DFT results

crystal & case & theory & remark & barrier to hop into a neighbouring Hf vacancy [eV] \\
\hline
amorphous Hf$_{41}$Si$_{11}$N$_{48}$ with one Hf atom replaced by Sb & mean over sites & PBEsol on r2SCAN geometries & not checked against measurements; a learned potential made the glass; sites were chosen for an easy hop of the host's atom & 0.97 \\